Simulation summary

PBEsol predicts that Y2ScRh3(100) (No. 65) (t_film = 9.4 Å) (remark: doubtful) has a density of states within about 0.2 eV of the Fermi level of 0.631 states/eV per atom.

LDA predicts that a (010) film of MoPt5 (ca. 12 Å thick, outermost platinum exchanged for gold) has a work function of 5.68 eV.

r2SCAN predicts that Ag_Mg in Mg2Pt6B (No. 225) (1-in-8 replacement) has a lattice constant a of 8.090 Å, a mean distance from the doped site to its 12 nearest neighbours of 2.887 Å and a change in volume per atom of 0.300 %.

vdW-DF2 gives AuSnBi2 (P4/nmm) a density of states within about 0.4 eV of the Fermi level of 0.555 states/eV per atom.

PBEsol predicts that Nb_Sn in MgGa2SnN4 (No. 121) (1-in-4 replacement) (remark: doubtful) has a net spin moment of the cell of 0.183 μB and a largest spin moment on one atom of 0.112 μB.

PBEsol predicts that PdNi2B(001) (No. 63) (t_film = 10.0 Å) has a work function of 4.25 eV.

HISS+SOC gives Ca2CdSb2 (No. 62) a calculated band gap of 0.72 eV.

r²SCAN+rVV10 gives wurtzite-derived zinc titanium nitride a volume of 11.9 Å³ per atom.

r2SCAN gives Cd substituting for In (site 2 of 4) in In4Au3SnBi (P3m1) (1 in 16) a substitution energy of 0.06 eV.

TM predicts that Zr4InGe (No. 124) has a density of states within about 0.4 eV of the Fermi level of 0.885 states/eV per atom.

PBEsol predicts that Bi_Ru in RuB (ruthenium monoboride) (No. 187) (1-in-18 replacement) has a substitution energy of 6.60 eV.

r²SCAN+rVV10 gives Pb_Bi in YBiO3 (No. 15) (1-in-8 replacement) (remark: doubtful: it includes the strain energy of another functional's geometry) a substitution energy of 1.38 eV.